Simulation summary

β-ZrF<sub>4</sub> (-111) surface, reaction Zr* + 4 F* + 2 C2H6(g) → Zr vacancy + ZrF2(C2H5)2(g) + 2 HF(g) at a top Zr atom (originally bonded to 6 F), 1.80 nm^2 surface supercell
functional: rev-vdW-DF2//r2SCAN+rVV10
remark: r2SCAN+rVV10 missed its lab check on which materials etch
net reaction energy per atom removed: 6.92 eV

ZrF<sub>4</sub> bulk (C2/c), etch reaction ZrF4(s) + 4 Hhfac(g) → Zr(hfac)4(g) + 4 HF(g)
functional: r2SCAN+rVV10
net reaction energy per atom removed: 1.99 eV